First-principles data

F on O's site next to La on Zr's site in monoclinic ZrO2 (space group P21/c) (charge +1, spin 1/2, on the O site with 3 Zr at a mean 2.09 Å, about C1 symmetry, nucleus: Zr with 7 O at 2.03 to 2.47 Å, 2.06 Å from the atom with the most spin) was studied in DD-PBE0 on HSE06 geometries (remark: a lower, rearranged state exists; the isotropic part is numerically unsure by about 3 MHz; the isotropic part lacks core polarization), where its ⁹¹Zr isotropic hyperfine coupling constant equals 14.0 MHz.